Task: estimate the PBE+D3(BJ) result for a two-dimensional structure of WMo$_{2}$S$_{2}$Se$_{4}$ (Cm, no. 8) (1L).
Answer: ΔE$_{f}$ -0.65 eV/atom